DFT results

3C-SiC, Fe_{Si}, defect conc. 1E20/cm³, charge 0; HSE06 (partly with r²SCAN force constants) + T-matrix and Boltzmann transport (remark: the same calculation in r2SCAN missed its lab check; may not be converged in the phonon mesh; from a small supercell, whose images affect the defect strongly); lattice thermal conductivity at 300 K (with only the defect's mass change) 337 W/(m K); lattice thermal conductivity at 300 K (with only the defect's force-constant change) 448 W/(m K)